Computed values

According to PBE, the (11$\bar{2}$0) surface of α-NaFeO2-type BiKS$_{2}$ (8.3 Å film) has a γ$_{surf}$ of 0.3 J m-2. According to PET-OMat-S (machine-learned potential), the (010) surface of MnMo [Cmmm] (12.7 Å film) has a γ$_{surf}$ of 2.6 J m-2. According to MACE-MPA-0 (machine-learned potential), the (001) surface of SnSrP [P4/nmm] (8.9 Å film) has a γ$_{surf}$ of 0.7 J m-2. At the PET-MAD-S 1.6 (machine-learned potential) level, the (101) surface of Ru$_{2}$LaP$_{2}$ [I4/mmm] (7.5 Å film) shows a γ$_{surf}$ of 1.6 J m-2. At the r²SCAN+rVV10 level, the (010) surface of VTaO$_{5}$ [P2$_{1}$/m] (5.6 Å film) (remark: doubtful: it includes the strain energy of another functional's geometry) shows a γ$_{surf}$ of 0.8 J m-2. According to PBE, the (11$\bar{2}$0) surface of ZrHfC$_{2}$ [R$\bar{3}$m] (5.0 Å film) has a γ$_{surf}$ of 3.5 J m-2. At the LDA level, the (110) surface of SnNi [Pnma] (9.6 Å film) (remark: doubtful: it includes the strain energy of another functional's geometry) shows a γ$_{surf}$ of 1.6 J m-2. According to SevenNet-0 (machine-learned potential), the (010) surface of monoclinic NaOH [P2$_{1}$/m] (6.8 Å film) (remark: doubtful) has a γ$_{surf}$ of 0.4 J m-2. According to PBE, the (010) surface of PtIrGe$_{2}$ [Pmc2$_{1}$] (18.8 Å film) has a γ$_{surf}$ of 1.6 J m-2. According to PBE+D3(BJ), the (100) surface of AlNaSi [P4/nmm] (16.4 Å film) (remark: doubtful: it includes the strain energy of another functional's geometry) has a γ$_{surf}$ of 0.9 J m-2. According to PBEsol+U, the (001) surface of Zn$_{2}$CuAs$_{2}$O$_{8}$ [P$\bar{1}$] (18.8 Å film) (remark: doubtful: it includes the strain energy of another functional's geometry) has a γ$_{surf}$ of 0.3 J m-2. At the PBEsol level, the (110) surface of zincblende BiGa (11.2 Å film) shows a γ$_{surf}$ of 0.4 J m-2. According to PBEsol, the (010) surface of PdPtGe$_{2}$ [P2$_{1}$/m] (7.3 Å film) has a γ$_{surf}$ of 1.4 J m-2. According to EAM (force field), the (110) surface of Al$_{4}$CuPt [Cmme] (6.6 Å film) has a γ$_{surf}$ of 1.3 J m-2. At the PET-OMAD-S (machine-learned potential) level, the (010) surface of monoclinic NbTe$_{2}$ [C2/m] (7.2 Å film) shows a γ$_{surf}$ of 0.7 J m-2. According to PBEsol, the (100) surface of Ti$_{2}$CN [Pmmn] (6.0 Å film) has a γ$_{surf}$ of 3.5 J m-2.